Computed values

Task: estimate the r2SCAN+rVV10 result for the ligand transfer F* + TiCl4 → Cl* + TiFCl3, which hands Cl to a top Y atom (originally bonded to 3 O and 3 F) on fluorinated Y2O3(111) surface of the bixbyite phase at a F coverage of 3.1 nm⁻² (1.94 nm² cell) (remark: the saddle covers only part of the step).
Answer: Cl-Y distance at the transition state (a bond that the reaction forms) 3.40 Å, Ti-F distance at the transition state (a bond that the reaction forms) 2.45 Å, Ti-Cl distance at the transition state (a bond that the reaction breaks) 2.38 Å, F-Y distance at the transition state (a bond that the reaction breaks, shorter of two) 2.19 Å, F-Y distance at the transition state (a bond that the reaction breaks, longer of two) 3.03 Å and lower bound on the transition state's imaginary frequency 108 cm-1